First-principles data

Formula, Case, Method, Remark, Result
amorphous In-Ga-Zn oxide (In:Ga:Zn = 1:1:2), "Zn atom (bonded to 5 O at 2.01 to 2.24 Å), defect-free, quenched sample 4", DFT-r2SCAN, such values missed their lab check; a learned potential made the glass, C_Q (e²qQ/h) of ⁶⁷Zn -8.4 MHz; quadrupole asymmetry parameter η 0.89
amorphous In-Ga-Zn oxide (In:Ga:Zn = 3:2:1), "Zn atom (bonded to 5 O; to 4 O without the defect; 3.99 Å from the defect) at an O vacancy holding one H (charge -1; as H on metal; the missing O was bonded to 2 In, 1 Ga and 1 Zn; nearest metals Ga at 2.1 Å, In at 2.1 Å, Zn at 2.4 Å, In at 2.5 Å and In at 3.6 Å)", LAK on r²SCAN geometries, "such values missed their lab check; a learned potential made the glass; metals trap two of the electrons, and in HSE06 such forms are almost never as stable as charge +1; includes a lasting rearrangement of the glass", C_Q (e²qQ/h) of ⁶⁷Zn -32.9 MHz
amorphous In-Ga-Zn oxide (In:Ga:Zn = 1:3:2), "Zn atom (bonded to 5 O; 2.42 Å from the defect) at interstitial H (charge -1; as a hydroxyl; nearest metals Zn at 2.4 Å, In at 2.7 Å, Ga at 2.7 Å, Zn at 2.7 Å and In at 2.8 Å)", LAK on r²SCAN geometries, "such values missed their lab check; a learned potential made the glass; metals trap two of the electrons, and in HSE06 such forms are almost never as stable as charge +1; includes a lasting rearrangement of the glass", C_Q (e²qQ/h) of ⁶⁷Zn 18.8 MHz
low-density non-crystalline InGaZnO4 (mass density 5.24 g/cm³), "Zn atom (bonded to 4 O; 2.51 Å from the defect) at interstitial H (charge -1; as H on metal; nearest metals In at 1.8 Å, Zn at 2.0 Å, Zn at 2.4 Å, Zn at 2.5 Å and In at 3.2 Å)", LAK on r²SCAN geometries, such values missed their lab check; a learned potential made the glass; usually not the lowest form at this charge, C_Q (e²qQ/h) of ⁶⁷Zn 16.3 MHz